Formula  Functional  Remark  Result
A15 V$_3$Ga  PBE0  in its own antiferromagnetic order  net magnetic moment μ 0.00 Bohr magnetons per atom
antimonselite (Sb$_2$Se$_3$)  r²SCAN+D4  -  highest zone-center phonon frequency with LO-TO splitting 232 cm⁻¹